| crystal | space group | theory | result |
|---|---|---|---|
| MoTa | Pm-3m, #221 | vdW-DF-cx | average DOS within approximately ±0.2 eV of the Fermi level 0.594 states/eV per atom; Fermi velocity averaged over the Fermi surface 7.969 10⁵ m/s; unscreened plasma energy averaged over polarisation directions 8.136 eV; product of resistivity and electron mean free path, averaged over directions 6.693 10⁻¹⁶ Ω m² |
| NbSi4Ti3 | Pmmm, #47 | DFT-PBE | average DOS within approximately ±0.2 eV of the Fermi level 0.614 states/eV per atom |